[MACE-MPA-0 (machine-learned potential)] Ag2ZnO2 in P21/c: bulk modulus B0 = 74 GPa
[r2SCAN meta-GGA] HfSeTe, two-dimensional crystal (remark: doubtful: it includes the strain energy of another functional's geometry): E_form = -1.25 eV/atom
[DFT (PBE)] Cs5LiTe3 in P-62m, at 2 GPa: mean atomic volume = 45.3 A^3/atom
[SevenNet-l3i5 (machine-learned potential)] Cu2CdZnO4 in Pm: minimum optical phonon frequency ω_min at the Γ point (imaginary modes negative) = 45.56 cm-1